r2SCAN+rVV10 gives GaIn2Te3 [#164] a density of 5.55 g/cm³, an energy above competing phases of 15 meV/atom and a cohesive energy of 3.06 eV/atom.

r2SCAN+rVV10 predicts that Sn2Te4Zr [#55] has a density of 5.84 g/cm³, an energy above competing phases of 56 meV/atom and a cohesive energy of 3.83 eV/atom.

r2SCAN+rVV10 predicts that ClLiO3U [#74] has a density of 4.96 g/cm³, an energy above competing phases of 46 meV/atom and a cohesive energy of 5.74 eV/atom.

DFT-r2SCAN gives Sc10C3O8 [R-3m] a density of 4.17 g/cm³, an energy above competing phases of 87 meV/atom, a cohesive energy of 6.79 eV/atom and a states at Fermi level of 0.17 per eV per atom.

DFT-r2SCAN gives BMgPt3Zn [#198] a density of 13.87 g/cm³, an energy above competing phases of 67 meV/atom, a cohesive energy of 4.97 eV/atom and a states at Fermi level of 0.20 per eV per atom.

DFT-r2SCAN predicts that L12 Fe3Pt [Pm-3m] has a density of 11.46 g/cm³, an energy above competing phases of 52 meV/atom, a cohesive energy of 5.07 eV/atom and a states at Fermi level of 0.93 per eV per atom.

r2SCAN+rVV10 predicts that GaGeLiSe4 [#82] has a density of 4.45 g/cm³ and a cohesive energy of 3.51 eV/atom.

r2SCAN+rVV10 gives Na3Bi2SbSe6 [C2/m] a density of 5.76 g/cm³, an energy above competing phases of 9 meV/atom and a cohesive energy of 3.10 eV/atom.

r2SCAN+rVV10 predicts that Hf7Pt8Sb4Sn4 [#119] has a density of 12.47 g/cm³, an energy above competing phases of 8 meV/atom and a cohesive energy of 6.26 eV/atom.

DFT-r2SCAN predicts that Ag2AuO6Sc3 [#164] has a density of 6.46 g/cm³ and a cohesive energy of 5.67 eV/atom.

r2SCAN+rVV10 gives O6Sn5 [#14] a density of 6.05 g/cm³ and a cohesive energy of 4.69 eV/atom.

DFT-r2SCAN gives CsAlF4 [I41/a] a density of 3.29 g/cm³, an energy above competing phases of 75 meV/atom and a cohesive energy of 4.88 eV/atom.

DFT-r2SCAN gives YPd3Be2 [P6/mmm] a density of 7.94 g/cm³, an energy above competing phases of 4 meV/atom, a cohesive energy of 4.72 eV/atom and a states at Fermi level of 0.33 per eV per atom.

DFT-r2SCAN gives P2Pd [#15] a density of 5.52 g/cm³, an energy above competing phases of -166 meV/atom and a cohesive energy of 4.12 eV/atom. In experiments on P2Pd (C2/c), the density is 5.631 g/cm³ (NiP2 type, calculated from the unit cell).

DFT-r2SCAN gives Ba2N6Ta2Th [#139] a density of 8.88 g/cm³ and a cohesive energy of 6.53 eV/atom.

r2SCAN+rVV10 gives SrCaNCl [R3m] a density of 3.57 g/cm³, an energy above competing phases of 17 meV/atom and a cohesive energy of 4.37 eV/atom.